compound & space group & theory & result \\
\hline
Br$_5$Na$_2$STa & I4mm, No. 107 & r²SCAN & computed bandgap 1.87 eV \\
SiSn$_7$ & P$\bar{4}$3m, No. 215 & r²SCAN & D(E) averaged from about 0.2 eV below to about 0.2 eV above E$_F$ 0.036 states/eV per atom \\
Sr2TaNO3 & Cmcm & r²SCAN & lowest zone-centre optic mode frequency (negative when imaginary) -62.16 cm^-1; orientationally averaged electronic relative permittivity ε$_r$,∞ 5.049; orientationally averaged refractive index in the long-wavelength limit 2.247 \\
F$_6$SrZr & P312, No. 149 & PBEsol & VRH shear modulus G 12.27 GPa; E$_{VRH}$ 30.26 GPa; c$_{11}$ 22.96 GPa; c$_{12}$ 11.54 GPa; c$_{13}$ 17.16 GPa \\
Co$_3$GaSc$_2$ & R$\bar{3}$m, No. 166 & PBEsol & formation energy -0.46 eV per atom \\
C$_5$MoW$_4$ & P$\bar{6}$m2, No. 187 & PET-OMat-S (machine-learned potential) & bulk modulus 370 GPa \\
MgCu2Se2 & P-3m1 & GAM & formation energy -0.18 eV per atom \\
Ag$_2$MgSnTe$_4$ & I$\bar{4}$, No. 82 & HSE06 & formation energy -0.44 eV per atom \\